With r2SCAN, we obtain for cubic elpasolite Cs₂KYF₆ a D_calc of 4.01 g/cm³, a decomposition energy ΔEd (compound minus competing phases) of -15 meV atom⁻¹ and a cohesive energy per atom of 4.76 eV per atom. Calculations on K2Te2O7 (Imma) with r2SCAN yield a D_calc of 4.86 g/cm³, a decomposition energy ΔEd (compound minus competing phases) of -13 meV atom⁻¹ and a cohesive energy per atom of 3.74 eV per atom. Calculations on LiZnAl₃P₄ (Fmm2) with r²SCANh yield an atomic volume of 18.8 Å³/atom. With r2SCAN, we obtain for Tl₃V₂Br₉ (P3̄m1) (bands: r2scan) a bandwidth W of the frontier d states of 0.59 eV, a magnitude of the largest tight-binding hopping matrix element of the frontier d bands of 0.078 eV, a dimension of the network formed by the dominant hoppings tij of 3 and an energy spread of the frontier d-orbital levels of 0.04 eV.